Relaxed structures from a DFT study of these cases:
- H2 adsorbed on Cu2O(100) with 5.6 bridging OH per nm² (a model of copper's native oxide), carrying the product of O-H* + Ru(EtCp)(dmpd) → O-Ru(EtCp)* + Hdmpd
- the reaction Ru(EtCp)* + H2 → RuH(EtCp)* + H* (with that H on an atom that held the fragment) on Cu2O(100) with 5.6 bridging OH per nm² (a model of copper's native oxide), carrying the product of O-H* + Ru(EtCp)(dmpd) → O-Ru(EtCp)* + Hdmpd
- the reaction Ru(EtCp)* + H2 → RuH* + EtCpH on Cu2O(100) with 5.6 bridging OH per nm² (a model of copper's native oxide), carrying the product of O-H* + Ru(EtCp)(dmpd) → O-Ru(EtCp)* + Hdmpd

They can include metastable forms and reference structures, such as a clean host or a free molecule. Learned potentials proposed many of the starting structures, and made any amorphous part.

A slab (C7Cu64H26O40Ru), relaxed in r2SCAN+rVV10 with the first 56 atoms held:
138
Lattice="11.9648 0 0 0 11.9648 0 0 0 30" pbc="T T F"
H 2.984 0.804 6.008
H 8.967 0.816 6.012
H 5.975 3.802 6.002
H 11.955 3.81 6.005
H 2.991 6.791 6.003
H 8.97 6.787 6
H 5.982 9.79 6.003
H 11.963 9.783 6.015
O 5.976 2.989 6.521
O 11.957 2.994 6.521
O 2.989 5.976 6.522
O 8.971 5.975 6.521
O 5.98 8.975 6.521
O 11.962 8.967 6.53
O 2.984 11.954 6.526
O 8.966 11.963 6.525
Cu 1.565 0.014 7.71
Cu 4.402 0.014 7.711
Cu 7.549 0.019 7.712
Cu 10.384 0.017 7.71
Cu 1.411 3.013 7.706
Cu 4.558 3.011 7.706
Cu 7.394 3.013 7.707
Cu 10.54 3.014 7.707
Cu 1.57 6.001 7.707
Cu 4.406 5.999 7.709
Cu 7.552 5.999 7.706
Cu 10.388 6.001 7.708
Cu 1.416 8.988 7.714
Cu 4.563 8.997 7.707
Cu 7.397 8.995 7.708
Cu 10.542 8.988 7.713
O 5.975 0.001 8.656
O 2.984 2.989 8.651
O 8.967 2.991 8.653
O 5.98 5.982 8.652
O 11.962 5.983 8.652
O 2.992 8.972 8.655
O 8.968 8.971 8.656
O 11.957 11.963 8.655
Cu 2.983 1.487 9.713
Cu 5.978 1.505 9.71
Cu 8.969 1.488 9.714
Cu 11.959 1.503 9.708
Cu 2.985 4.491 9.708
Cu 5.98 4.481 9.716
Cu 8.97 4.493 9.71
Cu 11.96 4.482 9.714
Cu 2.989 7.469 9.715
Cu 5.978 7.486 9.708
Cu 8.969 7.469 9.718
Cu 11.961 7.485 9.71
Cu 2.986 10.476 9.71
Cu 5.977 10.463 9.717
Cu 8.969 10.476 9.71
Cu 11.958 10.46 9.715
O 0.03 2.989 10.786
O 5.942 2.99 10.786
O 2.979 5.977 10.792
O 8.957 5.979 10.795
O 0.03 8.97 10.786
O 6.013 8.97 10.791
O 2.977 11.962 10.793
O 8.947 11.962 10.793
Cu 10.455 0.018 11.842
Cu 7.445 2.995 11.835
Cu 10.488 2.991 11.836
Cu 10.464 5.949 11.845
Cu 10.475 8.961 11.812
Cu 1.487 0.007 11.872
Cu 1.505 2.986 11.883
Cu 4.473 2.987 11.886
Cu 1.493 5.958 11.876
Cu 4.468 5.99 11.872
Cu 7.47 5.982 11.875
Cu 1.529 8.967 11.854
Cu 4.531 8.969 11.877
Cu 7.505 8.962 11.875
Cu 4.464 11.947 11.876
Cu 7.461 11.955 11.874
O 11.941 0.035 12.921
O 8.964 3.004 12.86
O 11.949 5.916 12.928
O 5.968 5.992 12.936
O 3.025 8.97 12.924
O 9.016 8.955 12.928
O 5.963 11.944 12.941
O 2.991 2.989 12.967
Cu 9.008 1.452 13.828
Cu 0.048 10.408 13.848
Cu 2.982 1.409 13.899
Cu 0.002 1.584 13.901
Cu 6.007 1.561 13.872
Cu 6.006 4.413 13.872
Cu 11.96 4.354 13.891
Cu 9.028 4.542 13.852
Cu 3.007 4.569 13.899
Cu 2.988 7.408 13.886
Cu 0.049 7.508 13.851
Cu 6.119 7.559 13.878
Cu 6.123 10.376 13.879
Cu 2.961 10.532 13.885
Cu 9.122 7.444 13.985
Cu 9.105 10.484 13.961
O 0.291 8.958 14.888
O 9.018 0.054 15.018
O 6.01 2.987 15.048
O 11.939 2.97 15.121
O 9.051 5.923 15.063
O 2.972 5.993 15.076
O 6.293 8.966 15.064
O 2.908 11.949 15.069
H 7.212 8.964 15.37
H 9.834 0.065 15.535
H 6.836 2.987 15.548
H 0.798 2.983 15.624
H 9.874 5.911 15.568
H 3.783 6.003 15.599
H 3.694 11.936 15.63
Ru 10.527 8.99 15.82
H 0.997 5.554 16.648
H 1.371 10.287 16.767
H 8.146 7.636 16.929
H 8.119 10.345 16.882
H 0.549 5.192 17.123
C 8.962 8.295 17.186
C 8.947 9.711 17.161
C 10.249 10.176 17.55
C 10.271 7.872 17.595
H 10.547 11.21 17.638
H 10.598 6.85 17.724
C 11.08 9.037 17.844
C 1.343 10.241 17.856
H 1.006 8.115 17.981
H 2.368 10.174 18.222
H 0.924 11.179 18.228
C 0.531 9.039 18.324
H 0.525 8.995 19.421

A slab (C7Cu64H24O40Ru), relaxed in r2SCAN+rVV10 with the first 56 atoms held:
136
Lattice="11.9648 0 0 0 11.9648 0 0 0 30" pbc="T T F"
H 2.984 0.804 6.008
H 8.967 0.816 6.012
H 5.975 3.802 6.002
H 11.955 3.81 6.005
H 2.991 6.791 6.003
H 8.97 6.787 6
H 5.982 9.79 6.003
H 11.963 9.783 6.015
O 5.976 2.989 6.521
O 11.957 2.994 6.521
O 2.989 5.976 6.522
O 8.971 5.975 6.521
O 5.98 8.975 6.521
O 11.962 8.967 6.53
O 2.984 11.954 6.526
O 8.966 11.963 6.525
Cu 1.565 0.014 7.71
Cu 4.402 0.014 7.711
Cu 7.549 0.019 7.712
Cu 10.384 0.017 7.71
Cu 1.411 3.013 7.706
Cu 4.558 3.011 7.706
Cu 7.394 3.013 7.707
Cu 10.54 3.014 7.707
Cu 1.57 6.001 7.707
Cu 4.406 5.999 7.709
Cu 7.552 5.999 7.706
Cu 10.388 6.001 7.708
Cu 1.416 8.988 7.714
Cu 4.563 8.997 7.707
Cu 7.397 8.995 7.708
Cu 10.542 8.988 7.713
O 5.975 0.001 8.656
O 2.984 2.989 8.651
O 8.967 2.991 8.653
O 5.98 5.982 8.652
O 11.962 5.983 8.652
O 2.992 8.972 8.655
O 8.968 8.971 8.656
O 11.957 11.963 8.655
Cu 2.983 1.487 9.713
Cu 5.978 1.505 9.71
Cu 8.969 1.488 9.714
Cu 11.959 1.503 9.708
Cu 2.985 4.491 9.708
Cu 5.98 4.481 9.716
Cu 8.97 4.493 9.71
Cu 11.96 4.482 9.714
Cu 2.989 7.469 9.715
Cu 5.978 7.486 9.708
Cu 8.969 7.469 9.718
Cu 11.961 7.485 9.71
Cu 2.986 10.476 9.71
Cu 5.977 10.463 9.717
Cu 8.969 10.476 9.71
Cu 11.958 10.46 9.715
O 0.033 2.989 10.787
O 5.943 2.991 10.786
O 2.98 5.977 10.792
O 8.945 5.979 10.794
O 0.032 8.97 10.785
O 6.011 8.971 10.792
O 2.977 11.962 10.793
O 8.953 11.962 10.793
Cu 10.46 0.032 11.843
Cu 7.447 2.985 11.835
Cu 10.491 2.986 11.835
Cu 10.454 5.938 11.84
Cu 10.474 8.97 11.805
Cu 1.49 0.021 11.877
Cu 1.509 2.988 11.884
Cu 4.475 2.991 11.887
Cu 1.49 5.951 11.872
Cu 4.465 5.995 11.877
Cu 7.459 5.986 11.877
Cu 1.531 8.969 11.852
Cu 4.528 8.969 11.877
Cu 7.504 8.97 11.874
Cu 4.466 11.946 11.873
Cu 7.466 11.956 11.873
O 11.944 0.069 12.927
O 8.967 2.982 12.859
O 11.941 5.902 12.918
O 5.962 6.003 12.945
O 3.023 8.969 12.926
O 9.019 8.97 12.924
O 5.966 11.944 12.937
O 2.995 2.993 12.971
Cu 9.018 1.44 13.843
Cu 9.004 4.528 13.839
Cu 0.042 7.5 13.83
Cu 0.037 10.429 13.829
Cu 3.005 1.411 13.902
Cu 0.017 1.614 13.915
Cu 6.008 1.561 13.869
Cu 0.011 4.361 13.911
Cu 6.01 4.419 13.872
Cu 2.992 4.573 13.905
Cu 2.962 7.408 13.887
Cu 6.138 7.569 13.885
Cu 6.137 10.381 13.881
Cu 2.978 10.534 13.884
Cu 9.098 7.446 13.966
Cu 9.117 10.49 13.97
O 0.28 8.964 14.846
O 9.037 0.05 15.042
O 6.015 2.989 15.043
O 9.008 5.92 15.035
O 2.934 5.996 15.08
O 6.322 8.977 15.069
O 2.954 11.949 15.072
O 0.01 2.99 15.151
H 7.245 8.979 15.366
H 6.84 2.988 15.544
H 9.858 0.062 15.553
H 0.848 2.996 15.63
H 9.824 5.913 15.553
H 3.738 6.015 15.613
H 3.753 11.932 15.612
Ru 10.53 8.948 15.8
H 1.462 10.019 16.711
H 8.105 7.661 16.921
H 8.202 10.366 16.937
C 8.955 8.275 17.177
C 9.007 9.691 17.188
C 10.252 7.785 17.546
H 10.535 6.746 17.647
C 10.334 10.088 17.571
H 10.681 11.105 17.683
C 11.117 8.904 17.817
C 1.451 9.97 17.8
H 0.985 7.87 17.917
H 2.477 9.832 18.147
H 1.1 10.93 18.184
C 0.572 8.819 18.273
H 0.58 8.766 19.369

A slab (Cu64H16O40Ru), relaxed in r2SCAN+rVV10 with the first 56 atoms held:
121
Lattice="11.9648 0 0 0 11.9648 0 0 0 30" pbc="T T F"
H 2.984 0.804 6.008
H 8.967 0.816 6.012
H 5.975 3.802 6.002
H 11.955 3.81 6.005
H 2.991 6.791 6.003
H 8.97 6.787 6
H 5.982 9.79 6.003
H 11.963 9.783 6.015
O 5.976 2.989 6.521
O 11.957 2.994 6.521
O 2.989 5.976 6.522
O 8.971 5.975 6.521
O 5.98 8.975 6.521
O 11.962 8.967 6.53
O 2.984 11.954 6.526
O 8.966 11.963 6.525
Cu 1.565 0.014 7.71
Cu 4.402 0.014 7.711
Cu 7.549 0.019 7.712
Cu 10.384 0.017 7.71
Cu 1.411 3.013 7.706
Cu 4.558 3.011 7.706
Cu 7.394 3.013 7.707
Cu 10.54 3.014 7.707
Cu 1.57 6.001 7.707
Cu 4.406 5.999 7.709
Cu 7.552 5.999 7.706
Cu 10.388 6.001 7.708
Cu 1.416 8.988 7.714
Cu 4.563 8.997 7.707
Cu 7.397 8.995 7.708
Cu 10.542 8.988 7.713
O 5.975 0.001 8.656
O 2.984 2.989 8.651
O 8.967 2.991 8.653
O 5.98 5.982 8.652
O 11.962 5.983 8.652
O 2.992 8.972 8.655
O 8.968 8.971 8.656
O 11.957 11.963 8.655
Cu 2.983 1.487 9.713
Cu 5.978 1.505 9.71
Cu 8.969 1.488 9.714
Cu 11.959 1.503 9.708
Cu 2.985 4.491 9.708
Cu 5.98 4.481 9.716
Cu 8.97 4.493 9.71
Cu 11.96 4.482 9.714
Cu 2.989 7.469 9.715
Cu 5.978 7.486 9.708
Cu 8.969 7.469 9.718
Cu 11.961 7.485 9.71
Cu 2.986 10.476 9.71
Cu 5.977 10.463 9.717
Cu 8.969 10.476 9.71
Cu 11.958 10.46 9.715
O 6.025 2.99 10.793
O 11.925 2.992 10.789
O 2.959 5.977 10.788
O 8.973 5.979 10.799
O 0.075 8.97 10.789
O 5.897 8.971 10.776
O 3 11.962 10.791
O 8.963 11.959 10.792
Cu 10.47 0.028 11.836
Cu 1.466 2.994 11.846
Cu 4.516 2.986 11.843
Cu 10.529 8.944 11.823
Cu 7.395 8.976 11.829
Cu 1.507 0.041 11.863
Cu 7.497 2.978 11.901
Cu 10.458 2.997 11.899
Cu 1.473 5.96 11.872
Cu 4.454 5.97 11.853
Cu 7.461 5.969 11.85
Cu 10.457 5.971 11.888
Cu 1.54 8.987 11.906
Cu 4.453 8.97 11.906
Cu 7.475 11.937 11.868
Cu 4.484 11.959 11.878
O 8.96 8.883 12.773
O 11.958 0.088 12.904
O 2.993 2.992 12.869
O 5.955 5.971 12.909
O 5.986 11.942 12.94
O 8.982 2.976 12.996
O 11.954 5.973 12.957
O 3.002 8.992 13.023
Cu 0.163 10.485 13.843
Cu 8.953 1.358 13.868
Cu 3.014 1.456 13.872
Cu 5.96 1.558 13.877
Cu 11.936 1.624 13.903
Cu 5.939 4.399 13.863
Cu 11.957 4.411 13.918
Cu 2.983 4.535 13.859
Cu 8.827 4.574 13.889
Cu 2.958 7.402 13.929
Cu 8.822 7.393 13.851
Cu 0.214 7.548 13.893
Cu 5.963 7.537 13.872
Cu 8.944 10.307 13.917
Cu 5.99 10.37 13.889
Cu 2.969 10.594 13.93
O 0.149 9.05 14.948
O 8.794 11.838 14.943
O 2.892 5.94 15.05
O 8.572 5.994 15.046
O 2.951 0.073 15.085
O 5.878 2.983 15.051
O 11.862 3.012 15.115
O 5.946 8.949 15.065
Ru 10.328 8.726 15.379
H 3.739 0.069 15.642
H 6.659 2.996 15.619
H 6.748 8.946 15.606
H 0.674 3.002 15.687
H 3.648 5.941 15.65
H 9.305 6.078 15.677
H 9.434 11.767 15.663
H 9.461 9.562 16.442

A slab (Cu64H16O40Ru, net moment 2 μB), relaxed in r2SCAN+rVV10 with the first 56 atoms held:
121
Lattice="11.9648 0 0 0 11.9648 0 0 0 30" pbc="T T F"
H 2.984 0.804 6.008
H 8.967 0.816 6.012
H 5.975 3.802 6.002
H 11.955 3.81 6.005
H 2.991 6.791 6.003
H 8.97 6.787 6
H 5.982 9.79 6.003
H 11.963 9.783 6.015
O 5.976 2.989 6.521
O 11.957 2.994 6.521
O 2.989 5.976 6.522
O 8.971 5.975 6.521
O 5.98 8.975 6.521
O 11.962 8.967 6.53
O 2.984 11.954 6.526
O 8.966 11.963 6.525
Cu 1.565 0.014 7.71
Cu 4.402 0.014 7.711
Cu 7.549 0.019 7.712
Cu 10.384 0.017 7.71
Cu 1.411 3.013 7.706
Cu 4.558 3.011 7.706
Cu 7.394 3.013 7.707
Cu 10.54 3.014 7.707
Cu 1.57 6.001 7.707
Cu 4.406 5.999 7.709
Cu 7.552 5.999 7.706
Cu 10.388 6.001 7.708
Cu 1.416 8.988 7.714
Cu 4.563 8.997 7.707
Cu 7.397 8.995 7.708
Cu 10.542 8.988 7.713
O 5.975 0.001 8.656
O 2.984 2.989 8.651
O 8.967 2.991 8.653
O 5.98 5.982 8.652
O 11.962 5.983 8.652
O 2.992 8.972 8.655
O 8.968 8.971 8.656
O 11.957 11.963 8.655
Cu 2.983 1.487 9.713
Cu 5.978 1.505 9.71
Cu 8.969 1.488 9.714
Cu 11.959 1.503 9.708
Cu 2.985 4.491 9.708
Cu 5.98 4.481 9.716
Cu 8.97 4.493 9.71
Cu 11.96 4.482 9.714
Cu 2.989 7.469 9.715
Cu 5.978 7.486 9.708
Cu 8.969 7.469 9.718
Cu 11.961 7.485 9.71
Cu 2.986 10.476 9.71
Cu 5.977 10.463 9.717
Cu 8.969 10.476 9.71
Cu 11.958 10.46 9.715
O 0.018 2.99 10.782
O 5.98 2.99 10.79
O 2.974 5.978 10.779
O 8.988 5.982 10.803
O 5.963 8.97 10.778
O 11.886 8.97 10.796
O 2.972 11.961 10.781
O 8.988 11.958 10.801
Cu 4.466 0.012 11.844
Cu 7.471 0.011 11.846
Cu 4.467 5.961 11.844
Cu 7.472 5.961 11.849
Cu 4.456 8.969 11.825
Cu 10.314 8.966 11.775
Cu 10.47 0.027 11.901
Cu 1.489 0.053 11.859
Cu 1.495 2.987 11.88
Cu 4.49 2.987 11.87
Cu 7.482 2.987 11.851
Cu 10.503 2.986 11.863
Cu 1.491 5.921 11.858
Cu 10.469 5.948 11.903
Cu 1.441 8.968 11.85
Cu 7.392 8.97 11.922
O 5.963 0.036 12.902
O 0.019 0.092 12.947
O 2.997 2.987 12.941
O 8.996 2.985 12.9
O 0.021 5.885 12.946
O 5.963 5.938 12.904
O 2.97 8.969 12.89
O 8.879 8.965 13.011
Cu 5.913 7.525 13.835
Cu 5.912 10.414 13.833
Cu 3.05 1.425 13.898
Cu 8.767 1.476 13.91
Cu 0.029 1.626 13.938
Cu 5.906 1.596 13.882
Cu 0.03 4.352 13.938
Cu 5.907 4.378 13.884
Cu 3.05 4.55 13.898
Cu 8.772 4.495 13.911
Cu 8.574 7.274 13.874
Cu 0.393 7.437 13.909
Cu 3.024 7.408 13.865
Cu 0.391 10.506 13.91
Cu 3.024 10.53 13.865
Cu 8.567 10.657 13.871
Ru 10.438 8.97 14.405
O 3.018 5.988 15.048
O 0.306 8.971 14.956
O 5.839 8.97 14.99
O 3.017 11.95 15.048
O 8.437 0.114 15.097
O 5.806 2.987 15.1
O 8.445 5.854 15.1
O 11.887 2.989 15.173
H 3.793 6.006 15.622
H 6.612 8.971 15.57
H 9.331 8.981 15.58
H 3.792 11.932 15.622
H 0.696 2.989 15.748
H 6.589 2.986 15.665
H 9.185 5.979 15.709
H 9.177 11.952 15.705
